Q: What does r2SCAN+rVV10 give for a neutral S vacancy (site 1 of 2) in Ge4SSe3 (Pm) (32-atom cell)?
A: The mean outward shift of the defect site's first shell of neighbours is -0.337 Å and the largest shift of a host atom is 0.409 Å.

Task: estimate the HSE03 result for AgC2F6O6S2 (P-1, no. 2).
Answer: density of states within about 0.4 eV of the Fermi level 0.108 states/eV per atom

Q: What does hybrid DFT (HSE06) give for the (010) surface of Cu2HgGeS3Te (Cm) (7.9 Å film)?
A: The electron affinity is 4.0 eV.

Q: What does DFT (PBEsol) give for the (11-20) surface of Al4As3P (P3m1, no. 156) (film thickness 9.9 Å)?
A: The surface energy is 0.8 J/m2.